First-principles data

At the DFT-PBEsol level, a (0 1 0)-oriented ScInN<sub>2</sub> surface [Cm, #8] (5.3 Å film) shows an E<sub>vac</sub> − E<sub>CBM</sub> of 3.46 eV.
According to rSCAN, a sheet of Sn2PbGe3Se6 (remark: doubtful) has an E<sub>vac</sub> − E<sub>CBM</sub> of 3.66 eV.
According to LDA+U, a (1 0 0)-oriented TiGeO<sub>4</sub> surface [Pmn2<sub>1</sub>, #31] (5.8 Å film) has an E<sub>vac</sub> − E<sub>CBM</sub> of 5.04 eV.
At the DFT-PBEsol level, a (0 0 1)-oriented orthorhombic ZnSb surface [Pbca, #61] (8.1 Å film) shows an E<sub>vac</sub> − E<sub>CBM</sub> of 4.22 eV.
According to DFT-PBEsol, a (11-20)-oriented AlInCTe surface [R3m, #160] (3.9 Å film) has an E<sub>vac</sub> − E<sub>CBM</sub> of 3.75 eV.
In experiments on ZnS (zincblende, F-43m), the electron affinity is 3.9 eV. According to PBE0@PBE, the (10-10) surface of 6H-ZnS [P63mc] (11.1 Å film) has an E<sub>vac</sub> − E<sub>CBM</sub> of 3.54 eV.
According to PBE+D3(BJ), a (11-20)-oriented AlIn<sub>2</sub>As<sub>3</sub> surface [P3m1, #156] (8.5 Å film) has an E<sub>vac</sub> − E<sub>CBM</sub> of 3.85 eV.
At the PBE+D3(BJ) level, the (11-20) surface of AuSbTe2 [R3m] (4.1 Å film) shows an E<sub>vac</sub> − E<sub>CBM</sub> of 3.86 eV.